DFT results

PBE+D3(BJ) run on Al3 B8 Mg1 [P6/mmm], point defect C_{B} (site 2 of 2), 12.5% C-doped (remark: doubtful: the cell isn't fully relaxed) finished: electronic density of states near the Fermi level (within about 0.4 eV) = 0.139 states/eV per atom
DFT (PBEsol) run on NaLiMo2O6 [R32] finished: electronic density of states near the Fermi level (within about 0.4 eV) = 0.241 states/eV per atom
revPBE run on Co1 Cu1 Ni1 [P3m1], point defect Mn_{Cu}, 25% Mn-doped finished: electronic density of states near the Fermi level (within about 0.4 eV) = 1.039 states/eV per atom, DOS spin polarization near E_F = -54.84 %, cell spin magnetic moment = 12.15 Bohr magnetons, largest local spin magnetic moment μ_spin = 3.132 Bohr magnetons
SCAN run on Ge2 Sn1 [P-3m1] finished: electronic density of states near the Fermi level (within about 0.4 eV) = 0.065 states/eV per atom
r²SCAN+rVV10 run on Co4 Ni1 Si10 [P-1] finished: electronic density of states near the Fermi level (within about 0.4 eV) = 0.271 states/eV per atom
DFT (PBEsol) run on Ag2 Hf1 Sc1 [P4/mmm] finished: electronic density of states near the Fermi level (within about 0.4 eV) = 1.069 states/eV per atom
rev-vdW-DF2 run on Ta1 Te4 W1 [P-6m2], point defect Te_{i}⁰, supercell size: 24 atoms finished: electronic density of states near the Fermi level (within about 0.4 eV) = 0.273 states/eV per atom
LAK run on Si4C3Ge [Cm] finished: electronic density of states near the Fermi level (within about 0.4 eV) = 0.048 states/eV per atom